Calculated properties

Task: estimate the MACE-MPA-0 (machine-learned potential) result for Ti5Al11 [P4mm] (+2.4% uniaxial strain along [110]).
Answer: E_strained − E_unstrained 5.549 meV/atom and stress along the uniaxial loading direction (positive for tension) 4.535 GPa

Task: estimate the rev-vdW-DF2 result for triclinic Pt₂Se₈SnZr [#1] ((001)-plane biaxial strain: +2%).
Answer: E_strained − E_unstrained 4.377 meV/atom and average in-plane stress (tensile positive) 1.531 GPa

Q: What does GAM give for orthorhombic AlIn₃N₅Sc [#44] ((001)-plane biaxial strain: +1%)?
A: The E_strained − E_unstrained is 1.251 meV/atom and the average in-plane stress (tensile positive) is 1.435 GPa.

Task: estimate the DFT-r2SCAN result for orthorhombic dialuminium titanium pentaoxide [#58] ((010)-plane biaxial strain: +3%) (remark: doubtful: two programs disagree under PBEsol).
Answer: E_strained − E_unstrained 17.50 meV/atom

Task: estimate the DFT-r2SCAN result for tetragonal Lu₅SSe₄ [#139] (ε_biax = -3% in the (001) plane, all other strains zero) (remark: doubtful).
Answer: E_strained − E_unstrained 32.37 meV/atom

Task: estimate the MACE-MPA-0 (machine-learned potential) result for VPtGa [Cmcm] (-1.5% uniaxial strain along [010]).
Answer: E_strained − E_unstrained 1.573 meV/atom and stress along the uniaxial loading direction (positive for tension) -2.450 GPa

Task: estimate the DFT-r2SCAN result for rhombohedral Ba₂IKO₆ [#148] (uniaxial [112̄0] strain of +1.6%, laterally clamped).
Answer: E_strained − E_unstrained 1.051 meV/atom and stress along the uniaxial loading direction (positive for tension) 1.747 GPa

Task: estimate the SevenNet-0 (machine-learned potential) result for tetragonal AgGd₂Zn [#123] ((001)-plane biaxial strain: -2%).
Answer: E_strained − E_unstrained 3.643 meV/atom and average in-plane stress (tensile positive) -1.214 GPa

Task: estimate the PET-OMat-S (machine-learned potential) result for monoclinic Co₃Cu₄Pt [#10] ((001)-plane biaxial strain: -0.8%).
Answer: E_strained − E_unstrained 0.742 meV/atom and average in-plane stress (tensile positive) -1.248 GPa

Task: estimate the CHGNet 0.3.0 (machine-learned potential) result for YGe2TaO8 [I-4m2] (+4.5% uniaxial strain along [001]).
Answer: E_strained − E_unstrained 21.00 meV/atom and stress along the uniaxial loading direction (positive for tension) 12.28 GPa

Task: estimate the PET-OMat-S (machine-learned potential) result for triclinic As₂Cu₃O₈ [#2] (-0.75% axial strain in the [100] direction) (remark: not the ground state).
Answer: E_strained − E_unstrained 0.159 meV/atom and stress along the uniaxial loading direction (positive for tension) -0.529 GPa

Task: estimate the SevenNet-0 (machine-learned potential) result for monoclinic AlGaInSb₃ [#8] (+1.5% axial strain in the [001] direction).
Answer: E_strained − E_unstrained 0.723 meV/atom and stress along the uniaxial loading direction (positive for tension) 0.484 GPa

Q: What does r²SCAN+D3(BJ) give for Ga2Al4P5As [P3m1] (-3% biaxial strain in the (0001) plane)?
A: The E_strained − E_unstrained is 25.11 meV/atom and the average in-plane stress (tensile positive) is -6.666 GPa.

Q: What does DFT-PBEsol give for Lu2C2N4O [C2/c] (-0.5% biaxial strain in the (001) plane)?
A: The E_strained − E_unstrained is 0.605 meV/atom and the average in-plane stress (tensile positive) is -1.212 GPa.

Q: What does SevenNet-l3i5 (machine-learned potential) give for alpha-Al₄C₄Si (+2% axial strain in the [0001] direction)?
A: The E_strained − E_unstrained is 4.440 meV/atom and the stress along the uniaxial loading direction (positive for tension) is 6.227 GPa.

Q: What does PET-MAD-S 1.6 (machine-learned potential) give for antifluorite magnesium methanide ((001)-plane biaxial strain: -1.5%)?
A: The E_strained − E_unstrained is 5.333 meV/atom and the average in-plane stress (tensile positive) is -4.353 GPa.

Q: What does DFT-PBEsol give for ZrPtSi [Pnma] (+1.2% uniaxial strain along [100])?
A: The E_strained − E_unstrained is 1.644 meV/atom and the stress along the uniaxial loading direction (positive for tension) is 2.731 GPa.

Task: estimate the GFN1-xTB (tight binding) result for rhombohedral Al₅P₄Sb [#160] (+1.5% axial strain in the [0001] direction).
Answer: E_strained − E_unstrained 1.839 meV/atom and stress along the uniaxial loading direction (positive for tension) 1.752 GPa

Task: estimate the PET-OMat-S (machine-learned potential) result for Y2C3N6 [R-3c] (+3.6% biaxial strain in the (0001) plane, other dimensions held).
Answer: E_strained − E_unstrained 15.96 meV/atom and average in-plane stress (tensile positive) 4.073 GPa

Q: What does PET-OMat-S (machine-learned potential) give for orthorhombic CrRh [#51] (shear strain of +3.6% between the [010] and [001] directions)?
A: The E_strained − E_unstrained is 4.253 meV/atom and the shear stress σs is 3.092 GPa.

Q: What does DFT-HSE06 give for kyanite (Al₂O₅Si) [#2] (uniaxial [010] strain of +3%, laterally clamped) (remark: doubtful: two programs disagree under PBEsol)?
A: The E_strained − E_unstrained is 8.870 meV/atom.

Task: estimate the DFT-PBEsol result for rhombohedral Mg₃Se₂SnTe₂ [#160] ((112̄0)-plane biaxial strain: +1.2%).
Answer: E_strained − E_unstrained 2.154 meV/atom and average in-plane stress (tensile positive) 1.168 GPa

Q: What does CHGNet 0.3.0 (machine-learned potential) give for β1-AlCu₃ [#225] (-0.5% axial strain in the [111] direction)?
A: The E_strained − E_unstrained is 0.169 meV/atom and the stress along the uniaxial loading direction (positive for tension) is -0.907 GPa.

Task: estimate the SCAN+rVV10 result for tetragonal tantalum monophosphide [#109] (+2% axial strain in the [001] direction).
Answer: E_strained − E_unstrained 3.861 meV/atom and stress along the uniaxial loading direction (positive for tension) 4.318 GPa